crystal	symmetry	system	method	remark	result
In-Ga-O in the amorphous phase (In:Ga at. ratio 2:1)	-	O atom (neighbours Ga at 1.88 Å (which has 5 O), In at 2.11 Å (6 O), In at 2.11 Å (6 O); 3.14 Å from the defect) at interstitial H (charge -1; as H on metal; nearest metals In at 1.8 Å, Ga at 2.5 Å, Ga at 2.8 Å, Ga at 2.9 Å and Ga at 3.0 Å)	DFT-r2SCAN	such values missed their lab check; a learned potential made the glass; usually not the lowest form at this charge; includes a lasting rearrangement of the glass	oxygen-17 quadrupolar coupling C_Q 5.47 MHz; η (EFG) 0.19
CF<sub>3</sub>C(O)CHC(CF<sub>2</sub>)OH adsorbed on Al/Cu-terminated η2-CuAl (001) (b < c < a axis convention)	-	-	rev-vdW-DF2	some starts fell apart, so it may be short-lived	net QTAIM charge on the adsorbate -2.43 e; ΔΦ upon adsorption (1 adsorbate per 1.48 nm²) 0.83 eV; upper end of the adsorbate's harmonic vibrational spectrum 3120 1/cm
single Zr atom on freestanding pristine monolayer InSe	-	-	rev-vdW-DF2 on r2SCAN+rVV10 geometries	not checked against measurements; may not be converged; the highest hop lies on one face, not in the crossing; a lower state that displaces an atom of the sheet isn't counted	penetration barrier through the sheet from the most stable site 1.80 eV
Ir(111) slab, initially bare, with O surface coverage of 11.8 atoms per square nanometre	-	removal of one surface atom as Ir(g), 0.76 nm² cell	r2SCAN+rVV10	not checked against measurements; a rebuilt layer, which a real surface needn't reach; an upper bound	minimum removal energy over the sites sampled, any ligands coming from the surface 7.96 eV
alpha-GaN	-	pair made of zinc incorporated on the gallium sublattice and zinc incorporated on the gallium sublattice, charge -1, spin 1/2, about Cs symmetry, nucleus: N with 3 Ga at 1.92 to 1.93 Å and 1 Zn at 2.02 Å, 3.21 Å from the atom with the most spin, mean of 2 alike	DD-PBE0 on HSE06 geometries	the sign means little, as η is near 1	¹⁴N nuclear quadrupole coupling constant 0.48 MHz
one Co adatom at the triangular-microfaceted B step of the Au(111) surface	-	-	DFT-PBEsol	the same calculation in r2SCAN+rVV10 missed its lab check on metal adatoms	adsorption energy at the step foot, relative to the free atom (negative = bound) -4.084 eV
formation of [MoO(C<sub>2</sub>O<sub>4</sub>)(OH)(H<sub>2</sub>O)<sub>2</sub>] and H<sub>2</sub>O from [MoO(OH)<sub>3</sub>(H<sub>2</sub>O)] and C<sub>2</sub>H<sub>2</sub>O<sub>4</sub> in aqueous solution	-	ligand, in any protonation state: oxalate	r2SCAN-D4/SMD//B3LYP-D4 with 12 explicit outer waters	not checked against measurements, and ωB97M-V/SMD's mean absolute error on binding constants is 2.5 log units	log10(K<sub>eq</sub>) at T = 25 °C 6.3
monoclinic HfO2	P21/c	Mg on Hf's site next to W on Hf's site, in its lowest form at each charge	DFT-HSE06	the supercell may bias an open shell's anisotropy; not checked against measurements	ε(0/-1) − E<sub>VBM</sub> at ΔV/V = -1.5% (hydrostatic) 3.348 eV; ε(0/-1) − E<sub>VBM</sub> at ΔV/V = +1.5% (hydrostatic) 3.279 eV; (0/-1) charge transition level above the VBM at -2% biaxial strain in the (001) plane 3.416 eV; (0/-1) charge transition level above the VBM at +2% biaxial strain in the (001) plane 3.268 eV; Fermi level above E<sub>V</sub> at which the stable charge state changes between 0 and -1, at -1% strain under uniaxial stress along [100] 3.337 eV; Fermi level above E<sub>V</sub> at which the stable charge state changes between 0 and -1, at +1% strain under uniaxial stress along [100] 3.265 eV
α-cristobalite SiO<sub>2</sub>(101) with a single-silanol density of 4.9 nm⁻²	-	reaction O-H* + Si(OEt)4 + MeNH2 → O-Si(OEt)3* + EtOH + MeNH2 (first ligand exchange), 1.63 nm² cell	HSE06-D3(BJ)//r2SCAN+rVV10	r2SCAN+rVV10 missed its lab check on barriers	intrinsic activation energy (adsorbed state to transition state) 0.78 eV; ΔE‡ relative to separated reactants -1.38 eV; reverse barrier from the adsorbed products 1.12 eV; overall E<sub>a</sub> (max. rise from any state to a later state, incl. desorption) 1.61 eV
Zr in place of one Pt atom 1.0 Å below the Si-terminated PtSi(011) surface	-	axes b < a < c	rev-vdW-DF2	this method missed its lab check on pure metals	substitutional formation energy E<sub>form</sub> (Zr supplied by solid zirconium, Pt removed to solid platinum) 0.40 eV; segregation energy ΔE<sub>seg</sub> referenced to a like site 4.0 Å beneath the surface (negative values favour this site) -0.15 eV
bare CoSi2(111), ending in a Si-Co-Si trilayer	-	ordered monolayer of the amine C4H11N (R-NH2 → RNH2*, R = butyl), 3.28 molecules per nm², 2 per cell	r2SCAN+rVV10 on rev-vdW-DF2 geometries	this kind of calculation missed its lab check; such changes were mostly too negative; not every molecule is bonded to the surface	work function shift ΔΦ on coating -2.24 eV
interstitial H near the interface of SiO<sub>2</sub> on Si<sub>0.5</sub>Ge<sub>0.5</sub>(001) strained to Si	-	0.4 Å into the amorphous SiO2 from interface 2, bonded to 1 Si at charge +1, bonded to 1 Si at charge -1	HISS	one site in one model; its rebonding leaves an atom further out short of a bond; the same calculation in HSE06 missed its lab check	Fermi level position above the Si<sub>0.5</sub>Ge<sub>0.5</sub> VBM where the stable charge state changes between 0 and -1 0.62 eV
Si(NHSiH<sub>3</sub>)<sub>2</sub>(NH<sub>2</sub>)-NH<sub>2</sub> + HO<sub>2</sub>⁻ (O-O intact) in aqueous solution, Si-N bond cleavage (silicon nitride cluster model)	-	3 further explicit waters, etchant at 1 mol/L, associative path	ωB97M-V/SMD//B3LYP-D4	this method missed its lab check	ΔG of the reactant complex vs. separated reactants (25 °C) 22.1 kJ mol⁻¹; Gibbs energy of activation Δ‡G for TS1 measured from the isolated reactants (formation of the Si-O bond, 25 °C) 37.1 kJ mol⁻¹; Gibbs free energy of the first intermediate (adduct) relative to the separated reactants at 25 °C 23.9 kJ mol⁻¹; ΔG‡(TS2, H transfer) measured from the separated reactants at 25 °C 36.6 kJ mol⁻¹; relative Gibbs energy of the adduct INT2 (25 °C, separated reactants as zero) 12.2 kJ mol⁻¹; Gibbs energy ΔG at 25 °C of the third intermediate (an adduct) referenced to infinitely separated reactants 18.6 kJ mol⁻¹
α-quartz GeO2	P3121	Al on Ge's site next to P on Ge's site, charge +1, spin 1/2, about C1 symmetry, nucleus: Ge with 4 O at 1.72 to 1.75 Å, 3.48 Å from the atom with the most spin	r2SCAN on HSE06 geometries	HSE06, which gave the structure, may spread the hole too far	germanium-73 quadrupole coupling constant (QCC) 10.4 MHz; Voronoi spin population of the atom -0.002 electrons
bare Mo(110)	-	surface Mo atom (bonded to 10 Mo, and to C, O and S of the adsorbate; 0.1 Å above the adsorbate-free surface's top heavy atom) beside intact adsorbed COS, coverage 0.89 per nm²	r2SCAN ΔSCF on r2SCAN+rVV10 geometries	its lab check passed, but had no case like this; partly dissociated, with a bond stretched by over 18%; at best metastable, as a reacted form is lower	E<sub>B</sub>(Mo 3d5/2) (E<sub>F</sub> = 0, calibrated to one experimental line) 227.87 eV; Mo 3d5/2 CLS relative to the substrate component -0.03 eV; initial-state part of BE(Mo 3d5/2) − BE(substrate Mo 3d5/2) 0.03 eV; Mo 3d5/2 XPS shift due to final-state effects, measured from the substrate's own peak -0.06 eV
non-crystalline HfF<sub>4</sub>	-	reaction Hf(OCH3)2* + F* + CH3OH(g) → Hf(OCH3)3* + HF(g) at a top Hf atom (originally bonded to 6 F), 1.39 nm² cell	r2SCAN+rVV10	not checked against measurements; one site of one small amorphous model	ΔE<sub>rxn</sub> for the ligand-uptake step 0.31 eV
gaseous Cr(CO)5(PF3)	-	name: pentacarbonyl(trifluorophosphine)chromium	binary-encounter-Bethe (BEB) theory on G0W0 levels//ωB97X-D3(BJ)	not checked against measurements	total electron impact ionisation cross-section at 70 eV 23.5 Å²; total electron impact ionisation cross-section at 100 eV 24.5 Å²; total electron impact ionisation cross-section at 200 eV 21.5 Å²; total electron impact ionisation cross-section at 500 eV 13.7 Å²; total electron impact ionisation cross-section at 1000 eV 8.63 Å²
4H-SiC	P6<sub>3</sub>mc	pair made of sulfur incorporated on the carbon sublattice and sulfur incorporated on the carbon sublattice, 4H polytype, charge +1, spin 1/2, on the hexagonal site of C and the quasi-cubic site of C, about Cs symmetry, nucleus: C with 4 Si at 1.84 to 1.89 Å, 1.84 Å from the atom with the most spin	r2SCAN on HSE06 geometries	in a test radical the isotropic part was over 25% off the all-electron value	isotropic ¹³C hyperfine coupling constant 43.2 MHz; axial component b of the carbon-13 hyperfine tensor (A∥ = a + 2b) 1.40 MHz
IM2 in H2O-driven scission of the Si–O bond of the SiO<sub>2</sub> model cluster Si(OSiH<sub>3</sub>)(OH)<sub>2</sub>–OSiH<sub>3</sub> in water	-	2 further explicit waters, in pure water, associative path; at this point: adduct	B3LYP-D4/C-PCM	-	Si-O bond distance (bond to the leaving group) 1.776 Å
rutile SnO<sub>2</sub>	-	vacancy-assisted diffusion of substitutional sulfur on oxygen sites, path: the lowest for long-range travel along one line, charge +2	DFT-PBEsol	not checked against measurements	activation energy for migration 2.02 eV
ordered Ga<sub>0.125</sub>Al<sub>0.875</sub>N	Cm	rhenium incorporated on the aluminum sublattice, an ordered alloy, on the 4b site with 4 N neighbours at a mean 1.89 Å	DFT-HSE06	-	nearest-neighbor Re-N distance (charge state -2) 1.77 Å; off-center displacement of Re (charge state -2) 0.63 Å
[TaO(C<sub>6</sub>H<sub>5</sub>O<sub>3</sub>)(OH)<sub>3</sub>]− in water	-	octahedral, singlet, ligand bound by 1 carbonyl O and 1 phenolic O; ligand, in any protonation state: maltolate	B3LYP-D4/C-PCM with 12 explicit outer waters	-	average tantalum–phenolic O bond length 2.106 Å; average Ta–O_carbonyl distance 2.304 Å; average Ta–O(oxo) bond length 1.803 Å; average Ta–O(hydroxide) bond length 2.004 Å; total number of HBs donated to the outer solvating waters 2; H-bond count with outer waters (solute as acceptor) 7
In-Zn-O in the amorphous phase (In:Zn at. ratio 5:1)	-	O atom (bonded to 3 In and 1 Zn; 3.69 Å from the defect) at interstitial H (charge -1; as H on metal; nearest metals In at 1.8 Å, In at 1.9 Å, In at 3.0 Å, In at 3.5 Å and Zn at 3.6 Å)	DFT-r2SCAN	such values missed their lab check; a learned potential made the glass; usually not the lowest form at this charge	oxygen-17 quadrupolar coupling C_Q -1.97 MHz; η (EFG) 0.37
Al<sub>2</sub>O<sub>3</sub>/Al<sub>0.25</sub>Ga<sub>0.75</sub>N(0001) stack	-	added S atom (bonded to 3 Ga at 2.27 to 2.28 Å; 0.5 Å into the Al0.25Ga0.75N from the interface at the N face (000-1) of Al0.25Ga0.75N) at an N dangling bond (backed by three Ga) with S in place of the N (charge 0; 0.5 Å into the Al0.25Ga0.75N from the interface at the N face (000-1) of Al0.25Ga0.75N) in a stack	r2SCAN ΔSCF on HSE06 geometries	atoms' shifts narrowly missed their lab check; one small model of the interface; the glass has partly ordered	S 2p3/2 line position on the binding-energy scale (Al<sub>0.25</sub>Ga<sub>0.75</sub>N VBM at zero, calibrated to one measured line) 160.53 eV